First-principles data

BN [Fmm2], +0.5% biaxial strain in the (010) plane by DFT (LDA) → E_strained − E_unstrained 1.526 meV per atom, half-trace of the in-plane stress tensor (compression negative) 5.495 GPa
BaCu2S2 [I4/mmm], +3% biaxial strain in the (001) plane by PET-OMat-S+D3(BJ) (machine-learned potential) → E_strained − E_unstrained 12.35 meV per atom, half-trace of the in-plane stress tensor (compression negative) 3.365 GPa
Sn2GeSi [P-4m2, No. 115], +1% axial strain in the [001] direction by RPBE → E_strained − E_unstrained 0.524 meV per atom, applied uniaxial stress (σ > 0 for tension) 0.601 GPa
B2NAs [P-4m2], +3% uniaxial strain along [110] by revTPSS → E_strained − E_unstrained 8.519 meV per atom, applied uniaxial stress (σ > 0 for tension) 9.818 GPa
NaTaN2 [R-3m, No. 166], biaxial ε_∥ = -0.8%, (11-20) plane by PET-OMAD-S (machine-learned potential) → E_strained − E_unstrained 1.534 meV per atom, half-trace of the in-plane stress tensor (compression negative) -2.589 GPa
rock-salt MgSe [Fm-3m], +1.8% shear strain between [110] and [001] by SevenNet-l3i5 (machine-learned potential) → E_strained − E_unstrained 0.775 meV per atom, shear stress 0.661 GPa
rocksalt lithium fluoride, biaxial ε_∥ = -0.5%, (111) plane by PBEsol+D3(BJ) → E_strained − E_unstrained 0.278 meV per atom, half-trace of the in-plane stress tensor (compression negative) -0.889 GPa
CsCl-type cobalt aluminide, +2.25% axial strain in the [110] direction by EAM (force field) → E_strained − E_unstrained 4.763 meV per atom, applied uniaxial stress (σ > 0 for tension) 6.288 GPa